First-principles data

formula  symmetry  theory  calculated minimum direct band gap [eV]
AlB2N3  Imm2, No. 44  optPBE-vdW  3.507